Task: estimate the BEEF-vdW result for GeLi2S2Se2Sn (Cm, monoclinic) (remark: doubtful: the cell and its end members may not have kept one structure).
Answer: enthalpy of mixing ΔH_mix from the Cm end members Li2SnGeS4 and Li2SnGeSe4 3.704 meV per atom

Task: estimate the PBEsol result for GeLi2S3SeSn (Cm, monoclinic) (remark: doubtful: the cell and its end members may not have kept one structure).
Answer: enthalpy of mixing ΔH_mix from the Cm end members Li2SnGeS4 and Li2SnGeSe4 5.531 meV per atom